Computed values

* free pair of neutral silver and hafnium atoms, lowest electronic state found, classical scattering, repulsive part of the potential, vs. center-of-mass energy: scalar-relativistic LDA (remark: not checked against measurements) cross section for momentum transfer at an energy of 100 eV 4.98 Å², cross section for momentum transfer at an energy of 300 eV 3.29 Å², cross section for momentum transfer at an energy of 1000 eV 1.95 Å², cross section for momentum transfer at an energy of 3000 eV 1.11 Å²